Calculations on hydrogen in an interstitial position in zincblende aluminium phosphide (F-43m) with r2SCAN, against HSE06's band edges yield a donor energy level below the bottom of the conduction band of 0.87 eV, an energy separation between the deepest defect level and the nearest band edge of 0.87 eV, an acceptor ionisation energy (EA − EV) of 1.42 eV and a ΔE_form(H_i, q = +1) at the VBM of 0.78 eV. With r2SCAN, against HSE06's band edges, we obtain for hydrogen in an interstitial position in ZrMoO5 (zirconium molybdenum oxide) (C2/c) a donor energy level below the bottom of the conduction band of 0.97 eV, an energy separation between the deepest defect level and the nearest band edge of 0.97 eV and a formation energy of H_i⁺ at the VBM relative to H2 gas of -2.89 eV.